Calculated properties

Crystal	Case	Theory	Remark	(+1/0) charge transition level above the Si VBM [eV]	EC − Et (+1/0, Si) [eV]	Fermi level above the amorphous SiO₂ VBM at which charge states +1 and 0 have equal formation energy [eV]	Thermodynamic transition level (+1/0), energy below the conduction band minimum of amorphous SiO₂ [eV]	Fermi level above the amorphous HfO₂ VBM at which charge states +1 and 0 have equal formation energy [eV]	Thermodynamic transition level (+1/0), energy below the conduction band minimum of amorphous HfO₂ [eV]
interstitial Si near the interface of HfO2/SiO2 on Si(001)	1.7 Å into the amorphous SiO2 from interface 2, the first interface of SiO2 with HfO2, bonded to 2 O at charge +2, bonded to 3 O + 1 Si at charge 0	HSE06	one site in one model; one charge is only metastable; includes a wider rearrangement of the stack; the defect moves or rebonds away from this site; not converged with the cell's size; this method missed its lab check	1.45	-0.32	5.07	2.40	4.64	0.91